Within HSE06, the zirconium–strontium complex (ZrHf–SrHf) in o-hafnium(IV) oxide (Pca21, No. 29) is found to have an E_bind for (Sr_Hf-Zr_Hf)⁰ formed from Sr_Hf⁰ + Zr_Hf⁰ (positive if bound) of 0.04 eV and an E_bind for (Sr_Hf-Zr_Hf)⁻² formed from Sr_Hf⁻² + Zr_Hf⁰ (positive if bound) of 0.01 eV.